When an O atom (neighbours Zn at 1.94 Å (which has 5 O), Zn at 1.97 Å (4 O), Zn at 2.12 Å (4 O), In at 2.14 Å (4 O); 3.42 Å from the defect) at an O vacancy holding two H (charge +1; as H2; the missing O was bonded to 2 In and 2 Zn; nearest metals In at 2.1 Å, Zn at 2.3 Å, In at 2.6 Å, Zn at 3.0 Å and Ga at 3.4 Å) in amorphous In-Ga-Zn oxide (In:Ga:Zn = 1:1:2) is calculated with HSE06 on r2SCAN geometries (remark: a learned potential made the glass; it may ionize in a larger cell; this form is never the stable one in HSE06), the s-orbital spin population in the atom's PAW sphere is 0.010 electrons and the p-orbital spin population in the atom's PAW sphere is 0.071 electrons.
When the polar Pca2₁ phase of HfO2 with 3.12 cat.% Gd and 3.12 cat.% Nb (zero stress, one Hf30GdNbO64 SQS supercell, best unconstrained minimum-energy path found for switching 32 f.u.) is calculated with r2SCAN+rVV10 (remark: 4f levels left out), the cell volume per cation at the saddle point is 33.03 Å^3 and the theoretical bandgap (at the transition state) is 3.58 eV.
When gaseous MoOCl3 is calculated with ωB97X-D3(BJ), the μ is 0.93 D.
We ran ωB97M-V//ωB97X-D3(BJ) on gaseous W(PF3)3⁺ (cation of: tris(trifluorophosphine)tungsten) and found that its spin multiplicity of the ground state is 2.
When polar orthorhombic (Pca21) Hf0.5Zr0.5O2 with Nb on 12.5% of the cation sites and compensating vacancies on 3.12% of the cation sites (stress-free, one quasi-random Zr14Hf13Nb4O64 cell, lowest unconstrained path found for polarization reversal in 32 formula units) is calculated with HSE06 on r2SCAN+rVV10 geometries (remark: not checked against measurements), the ferroelectric switching barrier is 35.1 meV per formula unit.
We ran HSE06 ΔSCF on r2SCAN geometries on boron-site copper in c-BN (charge -2, atom: B with 4 N at 1.48 to 1.59 Å, 2.6 Å from the defect) (remark: such values missed their lab check, which had only other elements) and found that its EB(B 1s) − EB(B 1s, perfect crystal) is -1.51 eV.
We ran HISS on (O2)_i in amorphous In–Ga–Zn–O (In:Ga:Zn = 2:1:2) (at a void-edge site hosting molecular O2 (S = 1) at q = 0, one O coordinated to Zn at 2.44 Å and the other to no metal) (remark: a learned potential made the glass; not checked against measurements, and a related check on crystals missed; one site in one model; includes a lasting rearrangement of the glass) and found that its charge-state transition level (0/2-) under the CBM is 0.94 eV, its charge-state transition level (0/1-) under the CBM is 1.21 eV and its charge-state transition level (1-/2-) under the CBM is 0.67 eV.
When the gas-phase reaction Ru(MeCp)2 → Ru(cyclo[C(CH2)CHCHCHCH])(MeCp) + H is calculated with a collision-limit estimate on CCSD(T)//PBE0-D3(BJ) with Lindemann falloff (remark: not checked against measurements), the log10 of the upper-bound first-order rate constant (s⁻¹) at 300 °C under 100 Pa of N2 is -18.3.
When the reaction Ru(tmm)(CO)3 → C7H5O3Ru* + H* (by C-H scission; Ru(tmm)(CO)3 = tricarbonyl(trimethylenemethane)ruthenium) at a full inhibitor layer of 3-hexyne (bound by hexyne → C6H9* + ½ H2; 3.3 per nm²) on clean Mo(110) surface (surface cell area 1.54 nm², p = 10 Pa) is calculated with transition-state theory on rev-vdW-DF2//r2SCAN+rVV10 (remark: not checked against measurements; assumes that the H is carried off; with estimated vibrations), the lg(r_net / s⁻¹) per site, competing pathways excluded, T = 150 °C is -24.8, the lg(r_net / s⁻¹) per site, competing pathways excluded, T = 250 °C is -20.6 and the lg(r_net / s⁻¹) per site, competing pathways excluded, T = 350 °C is -17.8.
When the reaction GeH4(g) + H* → GeH3* + H2(g) (exchange with a surface group; the molecule's Ge atom gives one of its own H atoms to the leaving group, and takes the surface's) at a surface Si atom on hydrogen-terminated Si(001)-2×1 surface (2.36 nm² surface cell) is calculated with rev-vdW-DF2//r2SCAN+rVV10 (remark: not checked against measurements), the adsorption energy before reaction, E(adsorbed) − E(separated) is -0.19 eV, the energy of the separated products relative to the separated reactants is -0.34 eV, the E(adsorbed products) − E(separated reactants), before desorption is -0.38 eV and the ΔE_des of the gaseous product is 0.04 eV.
When gaseous SiH2(OMe)2 (name: dimethoxysilane) is calculated with ωB97X-D3(BJ), the r(Si-H) (center to ligand) is 1.482 angstrom, the r(Si-O) (center to ligand) is 1.640 angstrom, the angle subtended at Si by two H atoms is 113 °, the smallest H–Si–O bond angle is 105 °, the max. bond angle H-Si-O is 111 ° and the angle subtended at Si by two O atoms is 113 °.
When the point defect Si_Sn in rutile O2Sn (P42/mnm) (each chemical potential set to the energy per atom of the pure element) is calculated with rev-vdW-DF2 with HSE06 band edges (remark: not checked against measurements), the defect formation energy at mid-gap is -2.07 eV and the favored charge state for the Fermi level at the gap center is 0.00 e.
We ran r2SCAN-D4//ωB97X-D3(BJ) on the gas-phase dissociation VI → V + I (remark: not checked against measurements; includes a large, rough spin-orbit shift; a ground state's spin is unsure) and found that its BDE at 0 K is 3.61 eV.
We ran dielectric-dependent range-separated hybrid r2SCAN on N on Se's site in free-standing monolayer 2H-MoSe2 (remark: such values missed their lab check) and found that its charge-state transition level (1+/0) referenced to the VBM is 0.20 eV, its charge-state transition level (1+/0) under the CBM is 2.24 eV, its (+1/0) charge transition level relative to the vacuum level is -5.79 eV, its charge-state transition level (0/1-) referenced to the VBM is 1.18 eV, its charge-state transition level (0/1-) under the CBM is 1.26 eV and its (0/-1) charge transition level relative to the vacuum level is -4.81 eV.
We ran LAK on r2SCAN geometries on an O atom (bonded to 1 Ga and 3 Zn; 3.27 Å from the defect) at interstitial H (charge +1; as a hydroxyl; nearest metals Zn at 2.5 Å, Zn at 2.5 Å, Zn at 2.5 Å, Zn at 2.9 Å and Ga at 2.9 Å) in amorphous Ga-Zn oxide (Ga:Zn = 1:2) (remark: such values missed their lab check; a learned potential made the glass) and found that its ¹⁷O quadrupolar coupling constant C_Q is -2.18 MHz.
When the point defect Sb_La in hexagonal La2O3 (most stable geometry for each charge state) is calculated with HSE06 (remark: not checked against measurements), the charge-state transition level (0/2-) referenced to the VBM is 4.04 eV, the d(ET − EV)/dp, 0/-2 level is 64 meV/GPa and the pressure derivative of the (0/-2) level depth below the conduction-band minimum is -59 meV/GPa.
We ran rev-vdW-DF2 on Ru(CO)4* + O* → Ru(CO)3* + CO2* on Ru(0001) (remark: this method missed its lab check; only an estimate, as no saddle converged) and found that its activation energy Ea (reference: reactants adsorbed separately) is 1.75 eV.
When a vacancy of O next to interstitial H in beta-Ga2O3 (C2/m) (charge +1, at a 3-fold site of O, Cs symmetry, local vibrational mode: the only one, mainly a stretch of Ga-H) is calculated with RPBE at r2SCAN's lattice (remark: the H fills the vacancy), the wave number within the harmonic approximation is 1622 cm⁻¹.
When interstitial Ru in amorphous La2O3 (q = +2, average of the lowest-energy sites of the cells) is calculated with r²SCAN (remark: this method missed its lab check; a learned potential made the glass), the nearest-neighbor distance of Ru is 1.95 angstrom.
When wurtzite ZnO with Cd on 41.7% of the cation sites (stress-free, one quasi-random Zn28Cd20O48 cell, uniform polarization reversal through the layered hexagonal structure) is calculated with LDA (remark: not checked against measurements), the ferroelectric switching barrier is 88.7 meV per formula unit and the E_reversed − E_initial (dopants fixed in place) is -1.1 meV per formula unit.
When the reaction O-H* + HfCp2Me2 → O-Hf(C5H5)2Me* + CH4 (HfCp2Me2 = bis(cyclopentadienyl)dimethylhafnium) at a full inhibitor layer of trimethoxy(propyl)silane (bound by Si(nPr)(OMe)3 + H* → SiC5H13O2* + CH4O; 2.5 per nm²), less one molecule per cell, on amorphous HfO2 with 6.7 OH/nm² (surface cell area 1.19 nm², p = 10 Pa) is calculated with transition-state theory on HSE06-D3(BJ)//r2SCAN+rVV10 (remark: not checked against measurements; one patch of a glass that a learned potential made; with estimated vibrations), the lg(r_net / s⁻¹) per site, competing pathways excluded, T = 150 °C is -7.3, the lg(r_net / s⁻¹) per site, competing pathways excluded, T = 250 °C is -6.4 and the lg(r_net / s⁻¹) per site, competing pathways excluded, T = 350 °C is -5.7.
We ran ωB97M-V//ωB97X-D3(BJ) on gaseous AsMe (name: methylarsenic) (remark: not checked against measurements) and found that its vertical ionisation energy (VIE) is 8.56 eV, its EA_vert is 0.65 eV, its electron affinity (adiabatic) is 0.72 eV and its negative-ion vertical detachment energy is 0.72 eV.
We ran r2SCAN+rVV10 on the etch step (*C)3Si(OH) + HF(g) → (*C)2SiF(OH) + *CH (HF breaking the Si-C back bond) on OH/4H-SiC(0001) (1 OH per surface Si site) (0.98 nm² surface cell) (remark: on the hexagonally stacked one of this polytype's two terraces) and found that its Δμ⊥ per cell (initial surface → adsorbed products, outward positive) is -0.09 e Å.
When vacancy-mediated migration of Ag in Al3Sc (Pm-3m) (on the Al sublattice, in a pair with one Al vacancy) is calculated with optB86b-vdW on r2SCAN geometries (remark: not checked against measurements; activation energies built on it missed their lab check), the 3D migration barrier is 1.02 eV and the energy of the highest solute–vacancy exchange transition state above the lowest-energy solute–vacancy pair is 1.02 eV.
We ran harmonic transition-state theory on RPBE//rev-vdW-DF2 on the dissociation of adsorbed AlHF into adsorbed AlH and F on the Al/Co-terminated CoAl(110) surface and found that its log₁₀ of the forward rate constant kf (s⁻¹) at 200 °C is -4.7, its log₁₀ of the forward rate constant kf (s⁻¹) at 300 °C is -1.7, its log₁₀ of the forward rate constant kf (s⁻¹) at 400 °C is 0.4 and its log10 kb (s⁻¹ per site, unit coverages) at 300 °C is 12.1.
When polar orthorhombic (Pca21) HfO2 with Pb on 9.38% of the cation sites and compensating vacancies on 4.69% of the O sites (stress-free, one quasi-random Hf29Pb3O61 cell, single domain, axis 1 the long one and 3 along the polarization as counted from fluorite) is calculated with HSE06 (remark: not checked against measurements), the piezoelectric modulus e33 is -1.45 C/m², the piezoelectric modulus e31 is -2.23 C/m², the piezoelectric modulus e32 is -1.95 C/m², the piezoelectric modulus e15 is -0.47 C/m² and the piezoelectric modulus e24 is 0.36 C/m².
When N on O's site in amorphous In-Zn oxide (In:Zn = 2:1) (at an O site originally bonded to Zn at 1.87 Å, In at 2.04 Å, Zn at 2.05 Å) is calculated with DD-PBE0 (remark: a learned potential made the glass; not checked against measurements, and a related check on crystals missed; a single hole may be bound too weakly; one site in one model), the charge-state transition level (1+/0) under the CBM is 0.55 eV, the charge-state transition level (0/1-) under the CBM is 0.35 eV, the charge-state transition level (1+/0) referenced to the VBM is 1.93 eV and the charge-state transition level (0/1-) referenced to the VBM is 2.13 eV.
We ran HSE06 on r2SCAN geometries on the threading screw (c-type) dislocation in AlN (P63mc) (Burgers vector [0001], line along [0001], core structure: double 6 ring, with bonds between like atoms, dipole array with cores 19 Å apart) (remark: this method missed its lab check) and found that its highest occupied electronic state referenced to the bulk valence band edge (bulk Eg = 5.59 eV) is 2.91 eV and its E_LUMO − E_VBM(bulk) (bulk Eg = 5.59 eV) is 5.28 eV.
When the gas-phase dissociative electron attachment e⁻ + AlMe2(OEt) → AlMe2⁻ + OEt is calculated with CCSD(T)//ωB97X-D3(BJ) (remark: not checked against measurements; a structure keeps a stray imaginary mode), the thermodynamic threshold energy at 0 K is 4.10 eV.
When a free-standing 0.7 nm thick (110) film of Ta (Im-3m) (3 atomic layers, with 6.5 O atoms/nm² adsorbed in an ordered layer on the top face) is calculated with PBEsol on rescaled r2SCAN geometries, the density of states at the Fermi energy per conductor atom is 1.27 states/(eV atom).
We ran PBEsol on polar Pca2₁ ZrO2 with cation-site Sc and anion-site F fractions of 12.5% and 6.25% respectively (zero stress, one Zr28Sc4O60F4 SQS supercell, best unconstrained minimum-energy path found for switching 32 f.u.) (remark: not checked against measurements) and found that its ferroelectric switching barrier is 44.4 meV per formula unit.
We ran B2GP-PLYP-D3(BJ)//ωB97X-D3(BJ) on gaseous HfCp2(OMe) (name: bis(cyclopentadienyl)(methoxo)hafnium) (remark: not checked against measurements) and found that its vertical ionisation energy (VIE) is 5.42 eV and its first adiabatic ionization energy is 5.36 eV.